First-principles data

compound	space group	system	functional	remark	substitution energy E_sub [eV]
Hf6MnSn2	P-62m	Ga atom occupying a Sn lattice site, 1 out of 6	BLYP	doubtful: it includes the strain energy of another functional's geometry	-0.3
zincblende GaN	F-43m	Ir atom occupying a Ga lattice site, 1 out of 16	DFT-r2SCAN	-	5.8
rhombohedral Bi2Se3	-	K atom occupying a Bi lattice site, 1 out of 14	rVV10	-	0.1
A15 Ti3Ir	Pm-3n	Re atom occupying an Ir lattice site, 1 out of 8	r2SCAN+D3(BJ)+SOC	-	2.0
ordered In0.875Ga0.125Te	C2	Sn atom occupying an In lattice site (site 5 of 5), 1 out of 14	PET-OMat-S (machine-learned potential)	-	0.6
chalcopyrite CdSnP2	I-42d	Mn atom occupying a Cd lattice site, 1 out of 8	DFT-PBEsol	-	0.5
TiFe3C	Pm-3m	Hf substituting for Ti, 1 in 8	DFT-HSE06	-	-0.2
Zr2Sn3S5Se5	P3m1	Br atom occupying a Se lattice site (site 5 of 5), 1 out of 15	r2SCAN+D3(BJ)-ATM	doubtful: it includes the strain energy of another functional's geometry	-0.3